Relaxed structures from a DFT study of Pd on Hf's site in HfZrO4 (P21)

They can include metastable forms and reference structures, such as a clean host or a free molecule. Learned potentials proposed many of the starting structures, and made any amorphous part.

A periodic cell (Hf31O128PdZr32), relaxed in r2SCAN:
192
Lattice="10.1016 -10.1551 -0.0009 -10.1016 -10.1551 0.0009 -10.097 0 -10.5312" pbc="T T T"
Hf -13.954 -15.255 -10.367
Hf -8.933 -15.215 -10.358
Hf -13.983 -10.147 -10.36
Hf -8.925 -10.144 -10.363
Hf -3.877 -10.145 -10.366
Hf -13.981 -5.08 -10.368
Hf -8.925 -5.059 -10.359
Pd -18.958 -10.375 -10.118
O -7.901 -17.004 -9.815
O -12.943 -11.938 -9.826
O -7.894 -11.947 -9.831
O -2.825 -11.933 -9.818
O -12.951 -6.872 -9.831
O -7.904 -6.868 -9.842
O -2.846 -6.882 -9.836
O -7.89 -1.942 -9.848
O -10.234 -19.037 -9.407
O -10.299 -13.952 -9.327
O -5.242 -13.957 -9.336
O -15.355 -8.885 -9.313
O -10.299 -8.873 -9.349
O -5.242 -8.881 -9.335
O -10.299 -3.786 -9.312
O -5.224 -3.819 -9.336
O -10.294 -16.505 -9.124
O -5.235 -16.502 -9.128
O -15.332 -11.434 -9.134
O -10.276 -11.414 -9.128
O -5.224 -11.425 -9.124
O -0.135 -11.421 -9.098
O -10.283 -6.332 -9.135
O -5.23 -6.347 -9.126
O -7.961 -19.68 -8.555
O -12.988 -14.531 -8.605
O -7.945 -14.513 -8.602
O -2.898 -14.524 -8.613
O -12.999 -9.443 -8.614
O -7.938 -9.44 -8.617
O -2.876 -9.43 -8.614
O -7.939 -4.382 -8.599
Zr -8.932 -17.768 -8.091
Zr -13.952 -12.696 -8.065
Zr -8.915 -12.678 -8.062
Zr -3.864 -12.686 -8.064
Zr -13.971 -7.6 -8.066
Zr -8.916 -7.599 -8.072
Zr -3.861 -7.599 -8.072
Zr -8.893 -2.569 -7.997
Zr -11.278 -15.221 -7.728
Zr -6.238 -15.226 -7.739
Zr -16.286 -10.161 -7.716
Zr -11.288 -10.143 -7.742
Zr -6.231 -10.14 -7.736
Zr -1.193 -10.129 -7.722
Zr -11.291 -5.065 -7.738
Zr -6.217 -5.075 -7.728
O -7.211 -17.082 -7.203
O -12.254 -11.992 -7.186
O -7.209 -11.977 -7.185
O -2.132 -11.979 -7.203
O -12.261 -6.899 -7.2
O -7.202 -6.907 -7.197
O -2.159 -6.903 -7.182
O -7.183 -1.845 -7.187
O -9.917 -13.955 -6.664
O -4.872 -13.959 -6.676
O -14.959 -8.878 -6.658
O -9.923 -8.881 -6.709
O -4.865 -8.88 -6.673
O 0.164 -8.874 -6.687
O -9.922 -3.812 -6.654
O -4.862 -3.804 -6.664
O -9.901 -16.496 -6.468
O -4.862 -16.493 -6.467
O -14.946 -11.418 -6.463
O -9.91 -11.418 -6.459
O -4.847 -11.418 -6.464
O -9.904 -6.338 -6.472
O -4.854 -6.338 -6.461
O 0.204 -11.421 -6.449
O -7.25 -14.494 -5.965
O -2.206 -14.476 -5.974
O -12.308 -9.409 -5.983
O -7.249 -9.405 -5.972
O -2.207 -9.411 -5.963
O 2.848 -9.41 -5.985
O -7.256 -4.325 -5.969
O -2.197 -4.333 -5.959
Hf -6.227 -17.764 -5.441
Hf -11.269 -12.689 -5.426
Hf -6.221 -12.689 -5.436
Hf -1.175 -12.685 -5.425
Hf -11.276 -7.608 -5.448
Hf -6.224 -7.612 -5.434
Hf -1.179 -7.605 -5.434
Hf -6.212 -2.541 -5.423
Hf -8.931 -15.222 -5.096
Hf -3.876 -15.226 -5.099
Hf -8.922 -10.152 -5.113
Hf -13.971 -10.141 -5.088
Hf -3.895 -10.138 -5.088
Hf 1.176 -10.145 -5.096
Hf -8.926 -5.08 -5.087
Hf -3.871 -5.079 -5.088
O -2.854 -17.024 -4.577
O -7.892 -11.953 -4.56
O -2.85 -11.936 -4.572
O 2.212 -11.94 -4.568
O -7.895 -6.862 -4.581
O -2.857 -6.879 -4.555
O 2.2 -6.868 -4.571
O -2.835 -1.782 -4.554
O -10.283 -8.888 -4.156
O -5.246 -13.953 -4.071
O -0.189 -13.947 -4.065
O -5.259 -8.875 -4.061
O -0.197 -8.874 -4.075
O 4.844 -8.879 -4.073
O -5.239 -3.803 -4.06
O -0.193 -3.795 -4.058
O -5.233 -16.494 -3.866
O -0.196 -16.489 -3.868
O -5.24 -11.41 -3.856
O -0.177 -11.411 -3.86
O 4.881 -11.42 -3.86
O -5.232 -6.339 -3.853
O -0.187 -6.335 -3.864
O -10.263 -11.418 -3.84
O -2.895 -19.573 -3.358
O -2.887 -14.504 -3.359
O -7.95 -14.52 -3.339
O 2.159 -14.521 -3.34
O -7.959 -9.45 -3.342
O -2.905 -9.443 -3.336
O 2.156 -9.443 -3.349
O -2.89 -4.364 -3.341
Zr -3.869 -17.75 -2.798
Zr -8.903 -12.669 -2.785
Zr -3.863 -12.675 -2.809
Zr 1.187 -12.675 -2.797
Zr -8.938 -7.604 -2.807
Zr -3.888 -7.615 -2.783
Zr 1.179 -7.599 -2.803
Zr -3.854 -2.527 -2.791
Zr -6.239 -15.227 -2.474
Zr -1.185 -15.206 -2.463
Zr -11.284 -10.122 -2.485
Zr -1.188 -10.137 -2.471
Zr 3.867 -10.142 -2.473
Zr -6.241 -5.079 -2.455
Zr -1.181 -5.051 -2.462
Zr -6.292 -10.165 -2.44
O -2.204 -16.99 -1.913
O -7.18 -12.02 -1.922
O -2.153 -11.976 -1.927
O 2.899 -11.982 -1.924
O -7.22 -6.919 -1.913
O -2.168 -6.895 -1.925
O 2.889 -6.913 -1.932
O -2.12 -1.848 -1.918
O -10.111 -8.737 -1.596
O -4.858 -13.969 -1.417
O 0.182 -13.933 -1.4
O -4.941 -8.899 -1.391
O 0.169 -8.866 -1.413
O 5.218 -8.878 -1.414
O -4.868 -3.81 -1.405
O 0.186 -3.767 -1.394
O -4.873 -16.497 -1.197
O 0.194 -16.453 -1.195
O -4.832 -11.43 -1.203
O 0.196 -11.4 -1.201
O 5.259 -11.423 -1.199
O -4.87 -6.358 -1.187
O 0.194 -6.319 -1.204
O -9.883 -11.328 -1.121
O -2.204 -14.462 -0.698
O 2.843 -14.483 -0.697
O -2.227 -9.392 -0.711
O 2.843 -9.411 -0.707
O 7.857 -9.399 -0.715
O 2.863 -4.359 -0.701
O -2.199 -4.33 -0.694
O -7.328 -9.462 -0.63
Hf -1.156 -17.787 -0.213
Hf -6.162 -12.725 -0.194
Hf -1.17 -12.677 -0.171
Hf 3.877 -12.69 -0.171
Hf -6.274 -7.637 -0.151
Hf -1.177 -7.599 -0.177
Hf 3.87 -7.614 -0.173
Hf -1.165 -2.515 -0.169

A periodic cell (Hf31O128PdZr32, charge +2), relaxed in r2SCAN with forces of up to 0.11 eV/Å left:
192
Lattice="10.1016 -10.1551 -0.0009 -10.1016 -10.1551 0.0009 -10.097 0 -10.5312" pbc="T T T"
Hf -13.963 -15.257 -10.37
Hf -8.932 -15.195 -10.356
Hf -13.986 -10.153 -10.353
Hf -8.927 -10.148 -10.356
Hf -3.9 -10.145 -10.363
O -17.542 -9.367 -10.404
Hf -8.927 -5.074 -10.361
Hf -13.974 -5.049 -10.347
Pd -19.174 -10.501 -10.039
O -7.989 -2.007 -9.853
O -7.882 -16.942 -9.762
O -7.908 -11.951 -9.827
O -2.887 -11.96 -9.825
O -12.954 -11.935 -9.831
O -12.946 -6.861 -9.815
O -7.901 -6.871 -9.838
O -2.847 -6.879 -9.828
O -0.153 -8.923 -9.351
O -10.312 -13.955 -9.315
O -5.254 -13.945 -9.323
O -10.308 -8.885 -9.347
O -5.252 -8.874 -9.334
O -15.315 -8.845 -9.282
O -10.301 -3.84 -9.305
O -5.234 -3.817 -9.339
O -15.354 -11.432 -9.151
O -10.306 -16.504 -9.12
O -5.218 -16.467 -9.122
O -10.281 -11.418 -9.11
O -5.252 -11.412 -9.117
O -10.282 -6.355 -9.131
O -5.229 -6.346 -9.124
O -0.274 -11.535 -9.044
O -17.831 -9.426 -8.963
O -12.998 -14.532 -8.606
O -7.958 -14.492 -8.59
O -2.886 -14.506 -8.613
O -13 -9.463 -8.595
O -7.941 -9.445 -8.605
O -2.893 -9.443 -8.603
O -7.932 -4.405 -8.594
Zr -8.964 -17.669 -8.061
Zr -13.937 -12.713 -8.075
Zr -3.885 -12.676 -8.055
Zr -13.935 -7.593 -8.053
Zr -8.917 -7.606 -8.064
Zr -3.864 -7.601 -8.072
Zr -8.921 -12.671 -8.048
Zr -8.883 -2.634 -7.968
Zr -11.295 -15.202 -7.717
Zr -6.254 -15.205 -7.73
Zr -16.151 -10.181 -7.65
Zr -11.279 -10.145 -7.72
Zr -6.238 -10.136 -7.726
Zr -1.224 -10.127 -7.691
Zr -11.29 -5.085 -7.733
Zr -6.206 -5.086 -7.724
O -7.218 -17.063 -7.197
O -12.242 -12.014 -7.184
O -7.218 -11.973 -7.165
O -2.162 -11.963 -7.179
O -12.24 -6.916 -7.182
O -7.199 -6.913 -7.179
O -2.153 -6.905 -7.174
O -7.192 -1.79 -7.205
O -9.921 -13.953 -6.652
O -4.877 -13.964 -6.675
O -9.908 -8.886 -6.687
O -4.858 -8.884 -6.674
O 0.215 -8.883 -6.718
O -4.867 -3.8 -6.663
O -14.906 -8.876 -6.616
O -9.935 -3.834 -6.643
O -9.893 -16.485 -6.479
O -4.868 -16.498 -6.472
O -14.919 -11.417 -6.468
O -4.852 -11.423 -6.463
O 0.201 -11.433 -6.453
O -9.893 -6.348 -6.457
O -4.853 -6.338 -6.451
O -9.904 -11.414 -6.41
O 2.82 -9.399 -6.123
O -7.256 -14.484 -5.965
O -2.211 -14.483 -5.973
O -12.279 -9.425 -5.954
O -7.28 -4.294 -5.982
O -2.2 -4.341 -5.952
O -7.245 -9.41 -5.922
O -2.181 -9.397 -5.95
Hf -6.223 -17.758 -5.438
Hf -11.269 -12.693 -5.41
Hf -6.218 -12.706 -5.445
Hf -1.172 -12.699 -5.424
Hf -11.254 -7.621 -5.425
Hf -6.223 -7.612 -5.429
Hf -1.174 -7.59 -5.426
Hf -6.216 -2.55 -5.421
Hf -8.928 -15.215 -5.089
Hf -3.872 -15.241 -5.1
Hf -8.913 -10.16 -5.067
Hf -3.861 -10.152 -5.119
Hf 1.178 -10.156 -5.11
Hf -13.94 -10.137 -5.052
Hf -8.928 -5.089 -5.074
Hf -3.874 -5.084 -5.077
O -2.85 -17.038 -4.571
O -2.828 -11.942 -4.561
O 2.218 -11.936 -4.572
O 2.206 -6.858 -4.574
O -7.842 -11.922 -4.502
O -7.878 -6.856 -4.54
O -2.852 -6.89 -4.54
O -2.824 -1.777 -4.538
O -5.237 -13.965 -4.07
O -0.188 -13.952 -4.054
O -10.256 -8.891 -4.109
O -5.23 -8.901 -4.088
O -0.197 -8.881 -4.093
O 4.836 -8.888 -4.072
O -5.252 -3.817 -4.06
O -0.187 -3.799 -4.055
O -5.234 -16.504 -3.87
O -0.191 -16.495 -3.852
O -5.193 -11.446 -3.887
O -0.167 -11.408 -3.86
O 4.883 -11.429 -3.865
O -0.179 -6.338 -3.875
O -10.234 -11.426 -3.774
O -5.225 -6.364 -3.83
O 2.175 -9.429 -3.398
O -2.888 -19.572 -3.333
O -7.937 -14.493 -3.347
O -2.885 -14.527 -3.348
O 2.162 -14.523 -3.33
O -2.929 -9.465 -3.322
O -2.891 -4.365 -3.341
O -7.92 -9.439 -3.206
Zr -3.871 -17.747 -2.791
Zr -8.893 -12.694 -2.757
Zr -3.819 -12.713 -2.796
Zr 1.184 -12.673 -2.792
Zr -8.934 -7.591 -2.769
Zr -3.876 -7.635 -2.773
Zr 1.183 -7.611 -2.807
Zr -3.864 -2.534 -2.786
Zr -6.176 -10.236 -2.596
Zr -6.233 -15.234 -2.478
Zr -1.185 -10.142 -2.476
Zr 3.866 -10.145 -2.474
Zr -6.244 -5.08 -2.456
Zr -1.181 -5.068 -2.478
Zr -1.175 -15.212 -2.448
Zr -11.291 -10.127 -2.447
O -2.192 -17.008 -1.901
O -2.138 -11.979 -1.922
O 2.889 -11.979 -1.921
O -7.231 -11.902 -1.85
O -2.164 -6.908 -1.933
O 2.882 -6.905 -1.935
O -2.145 -1.859 -1.905
O -7.22 -6.934 -1.829
O -10.074 -8.768 -1.541
O -4.885 -13.957 -1.41
O 0.184 -13.931 -1.388
O -5.121 -8.9 -1.365
O 0.155 -8.873 -1.42
O 5.214 -8.879 -1.412
O -4.876 -3.808 -1.398
O 0.165 -3.78 -1.398
O -4.875 -16.493 -1.201
O 0.193 -16.458 -1.178
O -4.833 -11.425 -1.226
O 0.187 -11.398 -1.193
O 5.243 -11.417 -1.2
O -4.825 -6.341 -1.181
O 0.192 -6.327 -1.207
O 0.103 -1.214 -1.032
O -2.217 -14.454 -0.701
O 2.853 -14.491 -0.689
O -2.278 -9.366 -0.728
O 2.828 -9.405 -0.721
O 7.854 -9.399 -0.695
O -2.207 -4.366 -0.707
O 2.843 -4.332 -0.721
Hf -1.168 -17.797 -0.202
Hf -6.188 -12.722 -0.191
Hf -1.167 -12.677 -0.16
Hf 3.868 -12.682 -0.165
Hf -1.176 -7.6 -0.175
Hf 3.863 -7.616 -0.175
Hf -6.182 -7.481 -0.08
Hf -1.248 -2.597 -0.14

A periodic cell (Hf31O128PdZr32, charge -4), relaxed in r2SCAN:
192
Lattice="10.1016 -10.1551 -0.0009 -10.1016 -10.1551 0.0009 -10.097 0 -10.5312" pbc="T T T"
Hf -13.954 -15.252 -10.362
Hf -8.936 -15.146 -10.369
Hf -13.937 -10.155 -10.394
Hf -3.861 -10.169 -10.361
Hf -8.909 -10.124 -10.369
Hf -13.969 -5.077 -10.352
Hf -8.887 -5.023 -10.336
O -8.073 -2.53 -9.981
O -2.895 -11.988 -9.86
O -7.899 -6.924 -9.865
O -7.869 -16.815 -9.829
O -12.916 -11.959 -9.826
O -7.894 -11.922 -9.842
O -12.919 -6.859 -9.835
O -2.833 -6.888 -9.836
Pd -18.142 -10.631 -9.731
O -15.215 -8.883 -9.398
O -5.251 -13.958 -9.349
O -10.301 -13.885 -9.318
O -10.269 -8.859 -9.343
O -5.241 -8.882 -9.345
O -10.351 -3.861 -9.31
O -5.242 -3.838 -9.317
O -0.312 -8.746 -9.159
O -5.203 -16.494 -9.066
O -10.273 -16.39 -9.147
O -15.27 -11.467 -9.141
O -0.362 -11.537 -9.087
O -10.266 -11.377 -9.145
O -5.249 -11.419 -9.124
O -10.271 -6.351 -9.136
O -5.212 -6.361 -9.123
O -7.575 -19.063 -8.657
O -12.988 -14.535 -8.605
O -2.907 -14.536 -8.585
O -7.932 -14.431 -8.599
O -2.927 -9.495 -8.587
O -12.941 -9.448 -8.622
O -7.931 -9.446 -8.61
O -8.013 -4.59 -8.491
Zr -8.942 -17.691 -8.109
Zr -13.95 -12.693 -8.056
Zr -3.848 -12.675 -8.074
Zr -8.906 -12.637 -8.062
Zr -13.958 -7.62 -8.069
Zr -8.889 -7.575 -8.082
Zr -3.829 -7.623 -8.078
Zr -8.944 -2.539 -8.12
Zr -16.371 -10.214 -7.795
Zr -1.105 -10.118 -7.789
Zr -11.27 -15.189 -7.722
Zr -6.242 -15.206 -7.724
Zr -11.261 -10.123 -7.743
Zr -6.21 -10.121 -7.734
Zr -11.274 -5.061 -7.738
Zr -6.222 -5.09 -7.716
O -12.235 -11.98 -7.196
O -2.191 -11.991 -7.152
O -7.2 -11.946 -7.179
O -7.157 -6.961 -7.197
O -12.237 -6.915 -7.199
O -2.149 -6.881 -7.19
O -7.162 -1.942 -7.21
O -7.255 -16.926 -7.103
O -9.907 -13.926 -6.658
O -4.871 -13.943 -6.665
O -14.962 -8.87 -6.69
O -9.899 -8.861 -6.701
O -4.846 -8.87 -6.664
O -4.844 -3.809 -6.658
O 0.264 -8.852 -6.633
O -9.924 -3.789 -6.644
O -4.842 -16.489 -6.45
O -14.931 -11.425 -6.467
O -9.889 -11.398 -6.489
O -4.846 -11.397 -6.469
O 0.195 -11.388 -6.467
O -9.886 -6.33 -6.464
O -4.837 -6.34 -6.45
O -9.928 -16.45 -6.447
O -2.196 -14.49 -5.96
O 2.871 -9.452 -5.985
O -12.293 -9.406 -5.977
O -7.225 -9.405 -5.972
O -2.175 -9.383 -5.977
O -2.194 -4.312 -5.956
O -7.253 -14.431 -5.94
O -7.215 -4.372 -5.929
Hf -6.222 -17.771 -5.475
Hf -1.165 -12.673 -5.454
Hf -11.258 -12.663 -5.433
Hf -6.214 -12.654 -5.424
Hf -11.253 -7.604 -5.442
Hf -6.208 -7.609 -5.422
Hf -1.161 -7.601 -5.44
Hf -6.21 -2.541 -5.444
Hf -8.909 -15.207 -5.079
Hf -3.872 -15.219 -5.096
Hf -13.976 -10.138 -5.106
Hf -8.912 -10.133 -5.114
Hf -3.851 -10.137 -5.103
Hf 1.178 -10.127 -5.111
Hf -8.921 -5.063 -5.087
Hf -3.864 -5.067 -5.086
O -2.822 -17.013 -4.571
O 2.208 -11.952 -4.589
O -7.899 -11.935 -4.56
O -2.828 -11.929 -4.553
O -7.881 -6.858 -4.579
O -2.83 -6.861 -4.566
O 2.212 -6.87 -4.559
O -2.852 -1.795 -4.578
O -5.241 -13.946 -4.066
O -0.195 -13.943 -4.062
O -10.271 -8.873 -4.133
O -5.224 -8.867 -4.065
O -0.189 -8.857 -4.056
O 4.854 -8.876 -4.084
O -5.236 -3.8 -4.066
O -0.19 -3.778 -4.05
O -5.207 -16.503 -3.87
O -0.163 -16.49 -3.85
O -10.299 -11.396 -3.929
O -5.21 -11.41 -3.885
O -0.168 -11.4 -3.87
O 4.872 -11.408 -3.871
O -0.17 -6.322 -3.851
O -5.213 -6.329 -3.844
O -2.888 -19.591 -3.36
O -7.939 -9.44 -3.388
O -2.862 -9.426 -3.357
O 2.159 -9.441 -3.353
O -7.949 -14.546 -3.315
O -2.89 -14.506 -3.341
O 2.162 -14.497 -3.344
O -2.882 -4.364 -3.338
Zr -3.837 -17.764 -2.801
Zr -3.873 -12.657 -2.805
Zr 1.196 -12.664 -2.815
Zr -8.944 -12.624 -2.762
Zr -8.9 -7.621 -2.769
Zr -3.866 -7.595 -2.776
Zr 1.196 -7.583 -2.8
Zr -3.864 -2.518 -2.796
Zr -6.224 -15.238 -2.488
Zr -1.181 -15.218 -2.459
Zr -11.24 -10.149 -2.452
Zr -1.164 -10.119 -2.475
Zr 3.877 -10.123 -2.482
Zr -6.251 -10.123 -2.411
Zr -6.232 -5.056 -2.446
Zr -1.171 -5.048 -2.439
O 2.937 -6.966 -1.962
O -2.185 -17.002 -1.911
O -7.158 -12.044 -1.943
O -2.155 -11.951 -1.927
O 2.894 -11.954 -1.94
O -2.137 -6.902 -1.922
O -7.22 -6.82 -1.919
O -2.216 -1.815 -1.901
O -10.086 -8.741 -1.55
O -4.848 -13.953 -1.403
O 0.17 -13.913 -1.415
O -4.778 -8.889 -1.426
O 0.208 -8.86 -1.409
O 5.24 -8.876 -1.418
O -4.861 -3.792 -1.402
O 0.207 -3.813 -1.38
O -9.956 -11.45 -1.337
O -4.835 -16.5 -1.204
O 0.204 -16.438 -1.183
O -4.833 -11.411 -1.216
O 0.212 -11.389 -1.212
O 5.226 -11.404 -1.209
O -4.873 -6.34 -1.163
O 0.226 -6.322 -1.189
O -7.217 -9.246 -0.87
O -2.197 -14.459 -0.69
O 2.833 -14.404 -0.725
O -2.15 -9.407 -0.7
O 2.868 -9.415 -0.707
O 7.88 -9.409 -0.688
O 2.964 -4.525 -0.696
O -2.2 -4.345 -0.7
Hf -1.112 -17.814 -0.161
Hf -6.216 -12.752 -0.189
Hf -1.164 -12.657 -0.184
Hf 3.884 -12.669 -0.171
Hf -1.144 -7.585 -0.165
Hf 3.894 -7.605 -0.182
Hf -1.111 -2.475 -0.168
Hf -6.31 -7.656 -0.116

A periodic cell (Hf31O128PdZr32, charge -3, atomic moments summing to 1 μB), relaxed in r2SCAN:
192
Lattice="10.1016 -10.1551 -0.0009 -10.1016 -10.1551 0.0009 -10.097 0 -10.5312" pbc="T T T"
Hf -13.956 -15.25 -10.357
Hf -8.924 -15.181 -10.356
Hf -3.859 -10.159 -10.351
Hf -13.972 -10.135 -10.39
Hf -8.91 -10.122 -10.354
Hf -13.956 -5.06 -10.356
Hf -8.861 -4.972 -10.308
Pd -18.708 -10.366 -10.206
O -7.903 -6.934 -9.869
O -8.053 -2.725 -9.914
O -7.862 -16.934 -9.814
O -2.842 -11.967 -9.836
O -12.959 -11.945 -9.833
O -7.898 -11.934 -9.838
O -12.93 -6.867 -9.841
O -2.829 -6.875 -9.823
O -10.289 -13.897 -9.324
O -5.241 -13.948 -9.348
O -15.302 -8.864 -9.346
O -10.279 -8.853 -9.329
O -5.246 -8.877 -9.338
O -10.387 -3.826 -9.279
O -5.25 -3.842 -9.309
O -15.387 -11.443 -9.175
O -10.281 -6.333 -9.15
O -5.204 -16.482 -9.104
O -10.25 -16.403 -9.141
O -0.19 -11.458 -9.1
O -10.281 -11.382 -9.138
O -5.238 -11.42 -9.126
O -0.41 -8.718 -9.105
O -5.208 -6.363 -9.121
O -12.986 -14.51 -8.603
O -7.927 -14.465 -8.599
O -2.919 -14.55 -8.578
O -12.985 -9.45 -8.616
O -7.938 -9.451 -8.596
O -2.95 -9.508 -8.561
O -7.842 -19.421 -8.514
O -8.058 -4.694 -8.412
Zr -8.936 -17.742 -8.095
Zr -13.98 -12.673 -8.079
Zr -3.845 -12.674 -8.068
Zr -8.908 -12.646 -8.067
Zr -13.956 -7.597 -8.073
Zr -8.888 -7.553 -8.087
Zr -3.827 -7.628 -8.064
Zr -8.942 -2.571 -8.078
Zr -16.338 -10.129 -7.761
Zr -11.271 -15.195 -7.728
Zr -6.232 -15.216 -7.728
Zr -11.274 -10.113 -7.743
Zr -6.214 -10.123 -7.733
Zr -1.123 -10.113 -7.742
Zr -11.276 -5.06 -7.737
Zr -6.216 -5.113 -7.706
O -12.257 -11.976 -7.2
O -7.198 -11.96 -7.184
O -2.154 -12.005 -7.176
O -7.141 -6.994 -7.189
O -12.235 -6.92 -7.203
O -2.15 -6.874 -7.178
O -7.209 -1.84 -7.247
O -7.214 -17.004 -7.147
O -9.908 -13.929 -6.664
O -4.868 -13.945 -6.668
O -14.956 -8.866 -6.677
O -9.897 -8.857 -6.699
O -4.851 -3.795 -6.664
O -4.851 -8.87 -6.649
O 0.245 -8.855 -6.59
O -9.917 -3.788 -6.641
O -9.914 -16.463 -6.457
O -4.832 -16.487 -6.462
O -14.944 -11.416 -6.478
O -9.897 -11.396 -6.49
O -4.836 -11.402 -6.469
O -9.888 -6.327 -6.465
O 0.193 -11.389 -6.447
O -4.84 -6.332 -6.446
O -2.189 -14.488 -5.958
O -12.291 -9.408 -5.972
O -2.183 -9.38 -5.966
O -2.189 -4.315 -5.956
O -7.248 -14.461 -5.949
O -7.214 -9.425 -5.95
O 2.898 -9.437 -5.92
O -7.223 -4.334 -5.934
Hf -6.216 -2.527 -5.454
Hf -6.218 -17.765 -5.447
Hf -11.267 -12.663 -5.444
Hf -6.211 -12.665 -5.434
Hf -1.162 -12.669 -5.437
Hf -11.25 -7.603 -5.444
Hf -6.205 -7.614 -5.414
Hf -1.154 -7.594 -5.427
Hf -8.918 -15.206 -5.082
Hf -3.861 -15.22 -5.094
Hf -13.975 -10.139 -5.097
Hf -8.91 -10.135 -5.112
Hf -3.859 -10.133 -5.093
Hf 1.183 -10.122 -5.092
Hf -8.918 -5.062 -5.085
Hf -3.862 -5.054 -5.088
O -2.819 -17.016 -4.569
O 2.207 -11.958 -4.586
O -7.899 -11.944 -4.565
O -2.831 -11.926 -4.558
O -7.882 -6.854 -4.582
O -2.833 -6.854 -4.564
O 2.212 -6.859 -4.564
O -2.851 -1.791 -4.574
O -5.236 -13.949 -4.069
O -0.188 -13.939 -4.059
O -10.264 -8.866 -4.129
O 4.867 -8.872 -4.066
O -5.239 -3.781 -4.072
O -0.191 -3.77 -4.051
O -5.222 -8.864 -4.046
O -0.193 -8.85 -4.032
O -5.198 -16.504 -3.877
O -0.168 -16.483 -3.855
O -10.3 -11.391 -3.92
O -5.219 -11.412 -3.884
O -0.167 -11.395 -3.855
O 4.876 -11.403 -3.867
O -5.213 -6.321 -3.852
O -0.171 -6.314 -3.858
O -2.881 -19.587 -3.356
O -7.944 -9.445 -3.353
O -7.951 -14.541 -3.316
O -2.886 -14.504 -3.339
O 2.157 -14.506 -3.336
O 2.151 -9.451 -3.325
O -2.864 -9.425 -3.348
O -2.883 -4.36 -3.334
Zr -3.835 -17.757 -2.789
Zr -3.871 -12.658 -2.797
Zr 1.191 -12.662 -2.802
Zr -8.938 -12.627 -2.785
Zr -8.915 -7.605 -2.783
Zr -3.844 -7.579 -2.788
Zr 1.193 -7.579 -2.789
Zr -3.854 -2.512 -2.793
Zr -6.221 -15.251 -2.501
Zr -1.179 -15.209 -2.452
Zr -11.247 -10.135 -2.459
Zr -1.165 -10.113 -2.454
Zr 3.878 -10.122 -2.469
Zr -6.228 -5.042 -2.463
Zr -6.235 -10.125 -2.421
Zr -1.157 -5.035 -2.436
O 2.959 -7.001 -1.984
O -2.177 -16.995 -1.905
O -7.17 -12.044 -1.923
O -2.147 -11.961 -1.926
O 2.902 -11.972 -1.936
O -2.119 -6.893 -1.92
O -7.203 -6.847 -1.932
O -2.176 -1.82 -1.904
O -10.078 -8.738 -1.544
O -4.855 -13.95 -1.401
O 0.178 -13.914 -1.399
O -4.772 -8.859 -1.41
O 5.247 -8.879 -1.407
O 0.207 -8.846 -1.386
O -4.86 -3.785 -1.406
O 0.209 -3.781 -1.375
O -9.909 -11.412 -1.307
O -4.822 -16.5 -1.207
O 0.218 -16.441 -1.188
O -4.829 -11.402 -1.227
O 0.211 -11.385 -1.198
O 5.244 -11.408 -1.2
O -4.844 -6.317 -1.197
O 0.246 -6.294 -1.193
O -7.131 -9.314 -0.777
O -2.197 -14.456 -0.685
O 2.852 -14.446 -0.708
O -2.163 -9.409 -0.687
O 2.875 -9.431 -0.69
O 7.885 -9.404 -0.682
O 2.994 -4.589 -0.707
O -2.187 -4.325 -0.696
Hf -1.12 -17.8 -0.156
Hf -6.242 -12.782 -0.194
Hf -1.172 -12.654 -0.173
Hf 3.885 -12.672 -0.17
Hf -6.243 -7.602 -0.176
Hf -1.127 -7.566 -0.16
Hf 3.892 -7.602 -0.185
Hf -1.095 -2.465 -0.164
